Calculated properties

Formula; Space group; Case; Theory; Remark; Formation energy [eV]
ScBiS2; P1; neutral H interstitial, 32-atom cell, from the pure elements; PET-OMAD-S (machine-learned potential); -; -0.02
trigonal InAu2PdCo; P3m1, No. 156; neutral point defect Co_Au (8-fold site), 30 atoms per supercell, pure elements as reference; vdW-DF-C09; doubtful: it includes the strain energy of another functional's geometry; 1.41
Y6In2NO; Fm-3m; neutral O vacancy, 40-atom cell, from the pure elements; DFT (LDA); doubtful: it includes the strain energy of another functional's geometry; 7.16
GeSi4O10; F222; neutral Ge-on-Si antisite, 30-atom cell, from the pure elements; optB86b-vdW; doubtful: it includes the strain energy of another functional's geometry; 4.07